First-principles data

Calculations on TeSe₂ (R3̄m) (+1.5% uniaxial strain along [1-100]) with rev-vdW-DF2 (remark: without LO-TO splitting) yield an ω_max(Γ) of 211 cm⁻¹.
Calculations on Ba₂AsTaO₆ (Fm3̄m) with TASK yield an orientationally averaged effective hole mass (harmonic average) of 0.321 mₑ.
With PBEsol, we obtain for ordered Sn₀.₇₅Ge₀.₂₅O₂ (P4̄m2) (at 2.5 GPa) a V/N of 12.8 Å³ per atom.
With PET-OMat-S (machine-learned potential), we obtain for Ti2PdRhZn2In2 (P-4m2) a V/N of 16.5 Å³ per atom.
With MS0, we obtain for Hf₃S₃Se₂Te (P3m1) (+1.5% biaxial strain in the (0001) plane) a density of states N(E) averaged over approximately E_F ± 0.2 eV of 0.155 states/eV per atom.
Calculations on KLiSe (P6̄m2) with SevenNet-0 (machine-learned potential) yield an isotropic shear modulus μ (Hill approximation) of 14.03 GPa, a Hill Young's modulus E_H of 34.66 GPa, an elastic tensor component C11 of 50.49 GPa, an elastic tensor component C12 of 15.81 GPa, an elastic tensor component C13 of 7.66 GPa and an elastic tensor component C33 of 37.07 GPa.
With PBEsol, we obtain for SrLaAuSTe₂ (Cmcm) (-1.6% biaxial strain in the (001) plane) a strain energy E_s of 4.512 meV atom⁻¹ and an avg. in-plane stress (+ = tension) of -1.660 GPa.
With HSE06, we obtain for Mg₅Pd (P4/mmm) a formation energy from the elements of -0.30 eV per atom.